HfMn2O6V2 in Pnma, orthorhombic by r²SCAN+U → ρ 6.46 g/cm³, energy relative to competing phases 101 meV per atom